DFT results

Al₂CO (aluminium monoxycarbide) (R-3m, no. 166) was studied in r²SCAN, where its ion-clamped dielectric constant (r²SCAN) equals 5.38.
Within r²SCAN, LiCd2InS4 (Cm) is found to have an ion-clamped dielectric constant (r²SCAN) of 5.00.
In2TiO5 (Pnma) was studied in r²SCAN, where its ion-clamped dielectric constant (r²SCAN) equals 4.94.
Within r²SCAN, KAsO₃ (potassium metaarsenate) (P-1, no. 2) is found to have an ion-clamped dielectric constant (r²SCAN) of 2.41.